crystal & system & functional & result \\
\hline
solid Ti(C10H11)Cl3 (C10H11 has SMILES c1cc2c([cH-]1)C1CCC2C1) & molecular crystal, space group Pca21, 4 formula units per primitive cell & rev-vdW-DF2 & mean Ti–Cl bond distance 2.246 angstrom; mean Ti–C bond distance 2.358 angstrom; smallest intermolecular Cl–H separation 2.60 angstrom; shortest intermolecular hydrogen–hydrogen contact distance 2.31 angstrom; smallest intermolecular Cl–C separation 3.53 angstrom; smallest intermolecular Ti–C separation 4.12 angstrom \\
solid Ti(C9H13)(C5H5)Cl2 (C9H13 has SMILES CCCCc1ccc[cH-]1) & molecular crystal, space group Pna21, 4 formula units per primitive cell, hypothetical packing copied from the Zr analogue & rev-vdW-DF2 & mean Ti–Cl bond distance 2.364 angstrom; mean Ti–C bond distance 2.394 angstrom; smallest intermolecular Cl–H separation 2.57 angstrom; shortest intermolecular hydrogen–hydrogen contact distance 2.17 angstrom; smallest intermolecular C–H separation 2.76 angstrom; smallest intermolecular Ti–Cl separation 4.36 angstrom \\
solid Ti(C5Me5)(C5H7N2)Cl2 (C5H7N2 has SMILES Cc1cc(C)[n-]n1) & crystal of discrete molecules packed in P$\bar{1}$, 2 f.u. in the primitive cell & rev-vdW-DF2 & mean Ti–Cl bond distance 2.304 angstrom; mean Ti–N bond distance 2.034 angstrom; mean Ti–C bond distance 2.369 angstrom; smallest intermolecular Cl–H separation 2.76 angstrom; smallest intermolecular C–H separation 2.76 angstrom; shortest intermolecular carbon–carbon contact distance 3.34 angstrom \\